Within PBE, AlIn3 in Pm-3m, no. 221 (remark: doubtful: the cell and its end members may not have kept one structure) is found to have an alloy formation energy referenced to the Fm-3m phases of aluminum and indium of 128.8 meV/atom.
Within PBE, AlIn in P4/mmm, no. 123 (remark: doubtful: the cell and its end members may not have kept one structure) is found to have an alloy formation energy referenced to the Fm-3m phases of aluminum and indium of 175.4 meV/atom.